Simulation summary

ClIMn (P21/c, No. 14) | r2SCAN+U+rVV10 | E_exfol: 10.9 meV Å⁻² | E_exf per atom: 48 meV/atom | IE (monolayer): 6.49 eV
calcium tellurite (Pca21, No. 29) | r2SCAN+rVV10 | E_exfol: 22.6 meV Å⁻² | E_exf per atom: 59 meV/atom | IE (monolayer): 5.97 eV
ordered ReTe0.5Se0.5S (P-1, No. 2) | r2SCAN+rVV10 | E_exfol: 20.9 meV Å⁻² | E_exf per atom: 69 meV/atom | IE (monolayer): 5.43 eV | E_vac − E_CBM (monolayer): 4.42 eV
AgP3Se6 (C2) | r2SCAN+rVV10 | E_exfol: 17.5 meV Å⁻² | E_exf per atom: 62 meV/atom | IE (monolayer): 5.56 eV | E_vac − E_CBM (monolayer): 4.02 eV
C7H14AgF3O3S4Si (P21, No. 4) | r2SCAN+rVV10 | E_exfol: 8.8 meV Å⁻² | E_exf per atom: 7 meV/atom | IE (monolayer): 4.79 eV | E_vac − E_CBM (monolayer): 1.17 eV
BeF4InNa (P21/m, No. 11) | r2SCAN+rVV10 | E_exfol: 14.3 meV Å⁻² | E_exf per atom: 27 meV/atom | IE (monolayer): 6.37 eV | E_vac − E_CBM (monolayer): 1.86 eV
GdOI (P4/nmm) | r2SCAN+rVV10 | E_exfol: 16.5 meV Å⁻² | E_exf per atom: 43 meV/atom | IE (monolayer): 6.67 eV
Ba2NiRh (R3m, No. 160) | r2SCAN+rVV10 | E_exfol: 37.2 meV Å⁻² | E_exf per atom: 146 meV/atom | monolayer DOS at EF: 0.64 per eV per atom | monolayer work function: 2.80 eV | M_tot (monolayer): 0.55 μB per formula unit
Nb2PtS2Se4 (C2/m, No. 12) | r2SCAN+rVV10 | E_exfol: 22.8 meV Å⁻² | E_exf per atom: 79 meV/atom | monolayer DOS at EF: 0.19 per eV per atom | band overlap energy of an isolated layer: 0.51 eV | monolayer work function: 5.44 eV
Po2Th (P-3m1, No. 164) | r2SCAN+rVV10 | E_exfol: 16.7 meV Å⁻² | E_exf per atom: 100 meV/atom | IE (monolayer): 5.72 eV
AsSe3Sn (P63mc, No. 186) | r2SCAN+rVV10 | E_exfol: 21.2 meV Å⁻² | E_exf per atom: 55 meV/atom | monolayer DOS at EF: 0.46 per eV per atom | ΔV_vac across the monolayer: 0.03 eV | monolayer thickness between outermost atomic centers: 6.62 Å
UTiSe4 (P2/m) | r2SCAN+rVV10 | E_exfol: 18.7 meV Å⁻² | E_exf per atom: 80 meV/atom | monolayer DOS at EF: 0.42 per eV per atom | monolayer work function: 5.36 eV
C17H17NO4Zn (C2, No. 5) | r2SCAN+rVV10 | E_exfol: 10.0 meV Å⁻² | E_exf per atom: 6 meV/atom | IE (monolayer): 5.18 eV | E_vac − E_CBM (monolayer): 1.11 eV | monolayer thickness between outermost atomic centers: 16.77 Å
yttrium oxybromide (P4/nmm, No. 129) | r2SCAN+rVV10 | E_exfol: 17.7 meV Å⁻² | E_exf per atom: 43 meV/atom | IE (monolayer): 7.57 eV | E_vac − E_CBM (monolayer): 2.25 eV | monolayer thickness between outermost atomic centers: 5.57 Å
Se4VY (P-1, No. 2) | r2SCAN+rVV10 | E_exfol: 16.1 meV Å⁻² | E_exf per atom: 62 meV/atom | IE (monolayer): 6.36 eV | E_vac − E_CBM (monolayer): 5.15 eV
Ag3NiCl8 (C2/m) | r2SCAN+U+rVV10 | E_exfol: 14.1 meV Å⁻² | E_exf per atom: 57 meV/atom | monolayer DOS at EF: 0.36 per eV per atom | monolayer work function: 7.01 eV | M_tot (monolayer): 4.78 μB per formula unit